DFT results

When a free-standing (110) film of 8 cation layers cut from monoclinic (P21/c) Hf0.5Zr0.5O2 (Hf and Zr in alternate planes, with 2 H2O taken up on each face per 38 Å² cell) is calculated with PBEsol on r2SCAN+rVV10 geometries (remark: not checked against measurements; sensitive to the arrangement of H), the magnitude of the difference between its faces' vacuum levels is 0.02 eV. We ran r2SCAN+rVV10 on a substrate-free cubic CeO2 film (Fm-3m fluorite phase, (100) orientation, 6 cation layers) (with 1 adsorbed NH3 per face in a 29 Å² surface unit cell) (remark: not checked against measurements; sensitive to the arrangement of H) and found that its magnitude of the difference between its faces' vacuum levels is 0.00 eV and its change in ionisation energy from the bare film (from the bulk band edge, mean of both faces) is -1.19 eV. When a free-standing (001) film of 6 cation layers cut from tetragonal (P42/nmc) HfO2 (indexed on a 3.6 × 3.6 × 5.2 Å cell, with 2 H2O taken up on each face per 25 Å² cell) is calculated with PBEsol on r2SCAN+rVV10 geometries (remark: not checked against measurements; the film left that phase as it relaxed, and what it became depends on the search; sensitive to the arrangement of H), the magnitude of the difference between its faces' vacuum levels is 0.81 eV. We ran r2SCAN+rVV10 on a freestanding ZrO2 membrane with (-101) faces and 8 cation layers, derived from the monoclinic P21/c polymorph (after replacement of 3 O with 3 NH per 35 Å² on each of the two surfaces) (remark: not checked against measurements; sensitive to the arrangement of H) and found that its magnitude of the difference between its faces' vacuum levels is 0.00 eV and its change in ionisation energy from the bare film (from the bulk band edge, mean of both faces) is -1.20 eV. We ran r2SCAN+rVV10 on a freestanding (11-20)-oriented film of wurtzite AlN (P63mc, 10 cation layers thick) (with 3 adsorbed HF per face in a 27 Å² surface unit cell) (remark: not checked against measurements; sensitive to the arrangement of H) and found that its magnitude of the difference between its faces' vacuum levels is 0.01 eV and its change in ionisation energy from the bare film (from the bulk band edge, mean of both faces) is 0.91 eV. When the 6-cation-layer unsupported (001) slab of anatase TiO2 (space group I41/amd) (3 adsorbed HF per face in a 2×2 cell (57 Å²)) is calculated with r2SCAN+rVV10 (remark: not checked against measurements; sensitive to the arrangement of H), the magnitude of the difference between its faces' vacuum levels is 0.01 eV and the change in ionisation energy from the bare film (from the bulk band edge, mean of both faces) is 0.58 eV. We ran LDA on r2SCAN+rVV10 geometries on a free-standing (0001) film of 8 cation layers cut from α (corundum, R-3c) Al2O3 (indexed on a 4.8 × 4.8 × 13.0 Å cell, with 1 HF taken up on each face per 20 Å² cell) (remark: not checked against measurements; sensitive to the arrangement of H) and found that its magnitude of the difference between its faces' vacuum levels is 0.00 eV. We ran PBEsol on r2SCAN+rVV10 geometries on a free-standing (11-20) film of 10 cation layers cut from wurtzite (P63mc) GaN (with 4 H2O taken up on each face per 29 Å² cell) (remark: not checked against measurements; some molecules are loosely bound and turn easily; sensitive to the arrangement of H) and found that its magnitude of the difference between its faces' vacuum levels is 0.01 eV. When a substrate-free (-201) film of beta-Ga2O3 (C2/m) made up of 6 cationic layers (6 H2O adsorbed per side per 45 Å², (2×1) surface unit cell, indices of the 12.2 × 3.0 × 5.8 Å bulk cell) is calculated with PBEsol on r2SCAN+rVV10 geometries (remark: not checked against measurements; some molecules are loosely bound and turn easily; sensitive to the arrangement of H), the magnitude of the difference between its faces' vacuum levels is 0.01 eV. We ran PBEsol on r2SCAN+rVV10 geometries on a freestanding (100)-oriented film of rocksalt MgO (Fm-3m, 8 cation layers thick) (2 adsorbed HF per face in a 2×2 cell (35 Å²)) (remark: not checked against measurements; sensitive to the arrangement of H) and found that its magnitude of the difference between its faces' vacuum levels is 0.00 eV. We ran r2SCAN+rVV10 on a free-standing (11-20) film of 10 cation layers cut from wurtzite (P63mc) ZnO (with 3 H2O taken up on each face per 29 Å² cell) (remark: not checked against measurements; some molecules are loosely bound and turn easily; sensitive to the arrangement of H) and found that its magnitude of the difference between its faces' vacuum levels is 0.01 eV and its change in ionisation energy from the bare film (from the bulk band edge, mean of both faces) is -0.86 eV. When a free-standing (0001) film of 4 cation layers cut from hexagonal (P-3m1) La2O3 (indexed on a 3.9 × 3.9 × 6.1 Å cell, 2×2 cell, with 5 H2O taken up on each face per 53 Å² cell) is calculated with PBEsol on r2SCAN+rVV10 geometries (remark: not checked against measurements; the film left that phase as it relaxed, and what it became depends on the search; the phase may yet survive in DFT; sensitive to the arrangement of H), the magnitude of the difference between its faces' vacuum levels is 0.01 eV. When a free-standing rutile (P42/mnm) SnO2(110) slab with 4 cation layers (1 adsorbed NH3 per face in a 2×1 cell (43 Å²)) is calculated with r2SCAN on r2SCAN+rVV10 geometries (remark: not checked against measurements; sensitive to the arrangement of H), the magnitude of the difference between its faces' vacuum levels is 0.00 eV.